Computed values

rhombohedral Bi2 Cs3 O12 V3(0001) surface (space group R3c)
functional: r2SCAN meta-GGA
specific surface energy: 0.12 J/m2